Calculated properties

r2SCAN+rVV10 predicts that a F interstitial (F_i) in HgSn3SbP (P21/m) has an Eb of one added F atom of 2.94 eV, a relaxation volume of one F interstitial of 17.2 Å^3 and a net spin moment change of the simulation cell after inserting one fluorine atom of 0.00 Bohr magnetons.